Simulation summary

Formula & Symmetry & Functional & Result \\
\hline
MgVO3 & Cmcm & hybrid DFT (HSE06) & thermal-conductivity-weighted median phonon mean free path at 300 K from HSE06 BTE calculations 85.6 nm; 4ph share of the total scattering rate of heat-carrying phonons at 300 K (HSE06 phonon BTE) 17.4 %; ratio of polycrystalline to single-crystal lattice thermal conductivity for 50 nm grains at 300 K in HSE06 45.2 % \\
zinc tin oxide ZnSnO$_2$ & C2/m & hybrid DFT (HSE06) & thermal-conductivity-weighted median phonon mean free path at 300 K from HSE06 BTE calculations 8.6 nm; HSE06-BTE average κ$_{lat}$ at 300 K with no isotope scattering 2.29 W/(m K); 4ph share of the total scattering rate of heat-carrying phonons at 300 K (HSE06 phonon BTE) 24.2 %; largest principal value of the lattice thermal conductivity tensor at 300 K (HSE06, phonon BTE) 4.38 W/(m K) \\
Y$_2$SiTe & R$\bar{3}$m & hybrid DFT (HSE06) & thermal-conductivity-weighted median phonon mean free path at 300 K from HSE06 BTE calculations 38.5 nm; 4ph share of the total scattering rate of heat-carrying phonons at 300 K (HSE06 phonon BTE) 13.5 % \\
spinel MgCr$_2$S$_4$ & - & hybrid DFT (HSE06) & thermal-conductivity-weighted median phonon mean free path at 300 K from HSE06 BTE calculations 142.2 nm; 4ph share of the total scattering rate of heat-carrying phonons at 300 K (HSE06 phonon BTE) 4.4 %; ratio of polycrystalline to single-crystal lattice thermal conductivity for 50 nm grains at 300 K in HSE06 31.8 % \\
magnesium manganese oxide MgMn$_5$O$_8$ & I$\bar{4}$m2 & hybrid DFT (HSE06) & thermal-conductivity-weighted median phonon mean free path at 300 K from HSE06 BTE calculations 78.7 nm; 4ph share of the total scattering rate of heat-carrying phonons at 300 K (HSE06 phonon BTE) 5.1 % \\
MgHg4Te5 & I-4m2 & hybrid DFT (HSE06) & thermal-conductivity-weighted median phonon mean free path at 300 K from HSE06 BTE calculations 46.2 nm; 4ph share of the total scattering rate of heat-carrying phonons at 300 K (HSE06 phonon BTE) 36.4 % \\
MgNiMn3O8 (magnesium nickel manganese oxide) & R-3m & hybrid DFT (HSE06) & thermal-conductivity-weighted median phonon mean free path at 300 K from HSE06 BTE calculations 57.5 nm; 4ph share of the total scattering rate of heat-carrying phonons at 300 K (HSE06 phonon BTE) 3.6 % \\
O3-type NaCrS$_2$ & R$\bar{3}$m & hybrid DFT (HSE06) & thermal-conductivity-weighted median phonon mean free path at 300 K from HSE06 BTE calculations 18.8 nm; 4ph share of the total scattering rate of heat-carrying phonons at 300 K (HSE06 phonon BTE) 14.6 % \\
Ga2V3O8 & C2/c & hybrid DFT (HSE06) & thermal-conductivity-weighted median phonon mean free path at 300 K from HSE06 BTE calculations 140.3 nm; 4ph share of the total scattering rate of heat-carrying phonons at 300 K (HSE06 phonon BTE) 2.7 % \\
CrSnAsO$_6$ & P4$_2$nm & hybrid DFT (HSE06) & thermal-conductivity-weighted median phonon mean free path at 300 K from HSE06 BTE calculations 129.1 nm; 4ph share of the total scattering rate of heat-carrying phonons at 300 K (HSE06 phonon BTE) 2.2 % \\
Sr2Sc2Ge2O & I4/mmm & hybrid DFT (HSE06) & thermal-conductivity-weighted median phonon mean free path at 300 K from HSE06 BTE calculations 31.0 nm; 4ph share of the total scattering rate of heat-carrying phonons at 300 K (HSE06 phonon BTE) 7.2 % \\
double perovskite Ba2MnMoO6 & Fm-3m & hybrid DFT (HSE06) & thermal-conductivity-weighted median phonon mean free path at 300 K from HSE06 BTE calculations 7.4 nm; 4ph share of the total scattering rate of heat-carrying phonons at 300 K (HSE06 phonon BTE) 15.0 % \\
BaMnTeO6 & P312 & hybrid DFT (HSE06) & thermal-conductivity-weighted median phonon mean free path at 300 K from HSE06 BTE calculations 23.7 nm; 4ph share of the total scattering rate of heat-carrying phonons at 300 K (HSE06 phonon BTE) 6.1 % \\
inverse spinel NiFe$_2$O$_4$ & Imma & hybrid DFT (HSE06) & thermal-conductivity-weighted median phonon mean free path at 300 K from HSE06 BTE calculations 195.0 nm; 4ph share of the total scattering rate of heat-carrying phonons at 300 K (HSE06 phonon BTE) 4.2 % \\
NiAsO$_4$ & I4$_1$md & hybrid DFT (HSE06) & thermal-conductivity-weighted median phonon mean free path at 300 K from HSE06 BTE calculations 23.7 nm; 4ph share of the total scattering rate of heat-carrying phonons at 300 K (HSE06 phonon BTE) 10.5 %; increase in lattice thermal conductivity on isotopic purification at 300 K (HSE06) 1.14 % \\
V$_2$Si$_2$O$_7$ & P$\bar{1}$ & hybrid DFT (HSE06) & thermal-conductivity-weighted median phonon mean free path at 300 K from HSE06 BTE calculations 20.5 nm; 4ph share of the total scattering rate of heat-carrying phonons at 300 K (HSE06 phonon BTE) 15.2 % \\
calcium copper fluoride CaCuF$_4$ & I4/mcm & hybrid DFT (HSE06) & thermal-conductivity-weighted median phonon mean free path at 300 K from HSE06 BTE calculations 22.1 nm; 4ph share of the total scattering rate of heat-carrying phonons at 300 K (HSE06 phonon BTE) 9.8 % \\
VOF2 & Cc & hybrid DFT (HSE06) & thermal-conductivity-weighted median phonon mean free path at 300 K from HSE06 BTE calculations 7.5 nm; 4ph share of the total scattering rate of heat-carrying phonons at 300 K (HSE06 phonon BTE) 13.6 %; increase in lattice thermal conductivity on isotopic purification at 300 K (HSE06) 0.14 % \\
SrGe$_4$O$_9$ & P321 & hybrid DFT (HSE06) & thermal-conductivity-weighted median phonon mean free path at 300 K from HSE06 BTE calculations 3.7 nm; 4ph share of the total scattering rate of heat-carrying phonons at 300 K (HSE06 phonon BTE) 10.4 % \\
SrB4O7 & Pmn21 & hybrid DFT (HSE06) & thermal-conductivity-weighted median phonon mean free path at 300 K from HSE06 BTE calculations 46.6 nm; HSE06-BTE average κ$_{lat}$ at 300 K with no isotope scattering 13.08 W/(m K); 4ph share of the total scattering rate of heat-carrying phonons at 300 K (HSE06 phonon BTE) 4.1 % \\
Ni$_2$GeO$_4$ & Pnma & hybrid DFT (HSE06) & thermal-conductivity-weighted median phonon mean free path at 300 K from HSE06 BTE calculations 49.7 nm; 4ph share of the total scattering rate of heat-carrying phonons at 300 K (HSE06 phonon BTE) 4.2 % \\
gadolinium vanadium oxide GdVO$_4$ & I4$_1$/amd & hybrid DFT (HSE06) & thermal-conductivity-weighted median phonon mean free path at 300 K from HSE06 BTE calculations 35.7 nm; 4ph share of the total scattering rate of heat-carrying phonons at 300 K (HSE06 phonon BTE) 6.5 % \\
NiSb$_2$O$_4$ & P4$_2$/mbc & hybrid DFT (HSE06) & thermal-conductivity-weighted median phonon mean free path at 300 K from HSE06 BTE calculations 17.8 nm; 4ph share of the total scattering rate of heat-carrying phonons at 300 K (HSE06 phonon BTE) 19.8 % \\
hafnium molybdenum nitride HfMoN$_2$ & Pnma & hybrid DFT (HSE06) & thermal-conductivity-weighted median phonon mean free path at 300 K from HSE06 BTE calculations 51.8 nm; 4ph share of the total scattering rate of heat-carrying phonons at 300 K (HSE06 phonon BTE) 2.5 % \\